tetragonal CoMgC4N4Se4 [I-4] | GGA-PBEsol | total magnetic moment per atom 0.21 μB per atom
monoclinic Zn2Hg3Se5 [Cm], +2% uniaxial strain along [100] | Stillinger-Weber (force field) | E(ε) − E(0) 2.045 meV/atom | uniaxial stress σ (positive in tension) 1.294 GPa
monoclinic NbTaMo2As6 [Cm] | HISS | calculated bandgap 0.00 eV
monoclinic CrMn2S6 [C2/m] | rev-vdW-DF2 | average DOS within approximately ±0.2 eV of the Fermi level 0.491 states/eV per atom | spin polarisation in the vicinity of the Fermi level 32.07 % | highest spin magnetic moment among all atomic sites 2.798 μB
Fe3InCd2 [P4/mmm] | GGA-PBEsol (remark: doubtful) | cell parameter along the c axis 11.86 Å
hexagonal Sn2Ga3PdMg3 [P-62m] | mBEEF (remark: doubtful: it includes the strain energy of another functional's geometry) | enthalpy of formation -0.29 eV atom⁻¹
anatase TiO2 [I41/amd], -3% biaxial strain in the (001) plane, other dimensions held | GW (G0W0 from PBE) | calculated bandgap 3.90 eV [measured: unstrained TiO2 (anatase, I41/amd): band gap = 3.2 eV]
monoclinic PbCs2Br4 [C2/m] | r²SCAN | enthalpy of formation -1.75 eV atom⁻¹
monoclinic ZrCaP2O8 [C2/m] | DFT-LDA | conduction-band effective mass 1.55 m₀
monoclinic Cu2ScHfSi2 [P21/m], -1.2% biaxial strain in the (100) plane | r²SCAN | atomic volume 15.0 Å^3/atom
cubic CoCr2Ge [F-43m] | r²SCAN (remark: doubtful) | average DOS within approximately ±0.2 eV of the Fermi level 0.408 states/eV per atom | Fermi-surface average of vF 3.705 10⁵ m/s | spin polarisation in the vicinity of the Fermi level 87.21 % | highest spin magnetic moment among all atomic sites 2.933 μB
Chevrel-phase Mo3Te4, -0.8% biaxial strain in the (11-20) plane | r²SCAN | E(ε) − E(0) 0.553 meV/atom | direction-averaged in-plane stress σip (positive for tension) -0.450 GPa
monoclinic TiMgGe2O7 [C2] | BEEF-vdW (remark: doubtful) | conduction-band effective mass 2.50 m₀
trigonal TiMgF6 [P-31c] | r²SCAN | median energy of optical excitations 9.616 eV
Cs4RbKBi2 [P-62m] | HSE | enthalpy of formation -0.42 eV atom⁻¹
monoclinic In4SiS4 [Cc], +1% uniaxial strain along [010] | GGA-PBEsol (remark: doubtful) | conduction-band effective mass 0.24 m₀